Formula	System	Functional	Remark	Result
free-standing (100) slab of polar orthorhombic (Pca21) Hf0.5Zr0.5O2 with 2 cation layers	polar c axis, layer-by-layer Hf/Zr ordering, 2 adsorbed H2O per face per 26 Å² surface unit cell	one-shot HSE06 on r2SCAN+rVV10 orbitals and geometries	not checked against measurements; sensitive to the arrangement of H; the k-mesh can miss a band edge	ionization energy (IE) of the surface toward which the polarization points 7.05 eV; E_vac − E_VBM at the negative polar surface 7.22 eV; EA (positive polar face) 0.95 eV; depth of the conduction band minimum below the vacuum level of the negative polar face 1.12 eV; calculated electronic band gap (counting any surface states) 6.1 eV
otherwise hydrogen-terminated Si(110) surface	band of the antisymmetric Si-H stretch of SiH2 bonded to Cl and Ge (one mode per cell) at the reacting site after the step SiH2Cl2(g) → SiH2Cl* + Cl* (at two bonded surface atoms (bare Ge and bare Ge)), slab model with a cell area of 1.3 nm²	PBEsol	not checked against measurements; the product may have lower forms; rough, from few k-points	infrared band strength per cell, summed over the two in-plane axes 180 km/mol
CH2NH adsorbed on δ-Ni2Si(100) (b < a < c setting) with Ni termination	-	optB88-vdW//rev-vdW-DF2	the same calculation in rev-vdW-DF2 missed its lab check	adsorption energy, with more negative values meaning stronger binding -1.48 eV; formation energy E_f with respect to gaseous CH4, NH3 and H2 0.86 eV
amorphous multicomponent oxide with In, Ga and Zn cations in a mole ratio of 2:1:3	O atom (neighbours Ga at 1.87 Å (which has 4 O), In at 2.15 Å (6 O), In at 2.19 Å (5 O), In at 2.62 Å (5 O); 2.85 Å from the defect) at interstitial H (charge -1; as H on metal; nearest metals In at 1.7 Å, Ga at 2.6 Å, Zn at 2.7 Å, Ga at 2.8 Å and Zn at 3.1 Å)	r²SCAN	such values missed their lab check; a learned potential made the glass; usually not the lowest form at this charge; includes a lasting rearrangement of the glass	electric quadrupole coupling constant C_Q of the O-17 nucleus 3.86 MHz; quadrupolar asymmetry 0.17